At the r2SCAN shifted to the HSE06 gap level, Nd2HfS5 (Pnma) (remark: 4f levels left out) shows a calculated onset above band gap of 0.70 eV, an onset of direct absorption at 10 per μm of 3.21 eV, a direct absorption at 589 nm of 0.13 per μm and an efficiency of an ideal solar cell 0.5 μm thick by direct absorption of 11.0 %.
At the r2SCAN meta-GGA level, Pd6Pt3Ga (P21/m) shows a mean Bader charge (Pd) of -0.04 e, a mean Bader charge (Pt) of -0.17 e and a mean Bader charge (Ga) of 0.74 e.
According to r2SCAN meta-GGA, BiMgO3 (R-3) has an elastic constant (C15) of 2.2 GPa.
At the r2SCAN+U level, Cs3Na2PuCl9 (P-3m1) shows a nearest neighbours (Pu–Cl) of 2.60 Å, a nearest neighbours (Na–Cl) of 2.63 Å and a nearest neighbours (Cs–Cl) of 3.46 Å.
At the r2SCAN meta-GGA level, Hf4GaSi3 (Pmm2) shows a shear modulus of 93.4 GPa, a Young's modulus of 233 GPa, a Poisson ratio of 0.25, a density of 10.4 g/cm³, a hydrostatic bulk modulus of 152 GPa and a universal anisotropy index of 0.71.
According to r2SCAN meta-GGA, DyAgSn (P63mc) has a mean Bader basin volume (Dy) of 18.2 Å³, a mean Bader basin volume (Ag) of 23.5 Å³ and a mean Bader basin volume (Sn) of 29.1 Å³.
At the HSE06 hybrid DFT level, Cs3Na2LaBr9 (P-3m1) shows a sizes of the largest moments within atomic spheres (Br) of 0.27 μB.
According to r2SCAN+rVV10, Ba3InSe4Cl (I4/mcm) has a gap slope with pressure of -18.8 meV/GPa, a calculated gap slope with log volume of 0.72 eV, a calculated least direct gap slope with log volume of -0.70 eV and a hydrostatic bulk modulus of 38.3 GPa.